formula, symmetry, system, method, electron work function [eV]
CaAg2Zn3, P6/mmm, (11-20) surface, r2SCAN, 3.83
Sc6GeSe5 (131), "C2/m, No. 12", -, r2SCAN, 3.09